Simulation summary

## Lu6TaO12 (R-3)
DFT (PBEsol) results
energy of formation: -3.44 eV per atom

## W3MoSe2Te6 (P3m1)
revTPSS results
remark: doubtful: it includes the strain energy of another functional's geometry
energy of formation: -0.25 eV per atom

## In4Ga2P3As3 (P-4m2)
DFT (PBEsol) results
energy of formation: -0.22 eV per atom

## SnZn4S3Se2 (Imm2)
PET-OMat-S (machine-learned potential) results
energy of formation: -0.61 eV per atom